Task: estimate the vdW-DF3-opt1 result for Cu2SiSe3 [Cmc2_1].
Answer: electron effective mass 0.09 m₀

Q: What does r²SCAN give for Na4Al2Sc2Te5Se3 [Cm]?
A: The electron effective mass is 0.35 m₀.